First-principles data

formula & space group & system & method & result \\
\hline
NbSi$_{2}$C$_{3}$ & I$\bar{4}$m2, No. 119 & - & PBEsol & cell parameter a 3.160 Å; c-axis length 13.92 Å \\
AgGaO$_{2}$ & P3m1, No. 156 & (11$\bar{2}$0) slab, 9.4 Å film & PBEsol & EA 5.68 eV \\